Computed values

Q: What does r²SCAN + Boltzmann transport (3- and 4-phonon and isotope scattering) give for 4H-carborundum (polytype 4H, average over all directions) (remark: not checked against measurements)?
A: The lattice thermal conductivity (LTC) at T = 200 K is 933 W/mK, the lattice thermal conductivity (LTC) at T = 300 K is 429 W/mK, the lattice thermal conductivity (LTC) at T = 400 K is 270 W/mK and the lattice thermal conductivity (LTC) at T = 600 K is 155 W/mK.
Experimentally, it has a thermal conductivity of 4.9 W/(cm K) (4H, very high purity, lightly n-type).